compound, space group, system, functional, result
AgCuSnBi, P3m1, -, MACE-MPA-0 (machine-learned potential), K_0 52 GPa
TiSSe, -, sheet, r2SCAN, work function φ 5.59 eV